Calculated properties

compound  case  functional  remark  C_Q(¹⁷O) [MHz]
a-InGaZnO4 obtained at a quenching rate of 3 K ps⁻¹  O atom (bonded to 1 In, 1 Ga and 1 Zn; to 1 In, 1 Ga and 2 Zn without the defect; 2.53 Å from the defect) at an O vacancy holding two H (charge 0; as two H on metals; the missing O was bonded to 1 In, 1 Ga and 1 Zn; nearest metals Zn at 2.1 Å, In at 2.1 Å, Zn at 2.7 Å, Ga at 3.0 Å and Ga at 3.1 Å)  HSE06 on r²SCAN geometries  such values missed their lab check; a learned potential made the glass  4.60